Simulation summary

With r2SCAN+rVV10, we obtain for Pb₁/h-BN monolayer (single adatom) a closest B separation at the diffusion saddle point (lowest-barrier hop) of 3.19 angstrom, an adatom height at the transition state of the easiest hop, relative to the clean surface's outermost atom of 3.05 angstrom, a Bader partial charge at the lowest-barrier hop's transition state of 0.03 e and an adatom local spin magnetic moment, magnitude, by Hirshfeld analysis at the saddle of the minimum-barrier hop of 1.77 μB.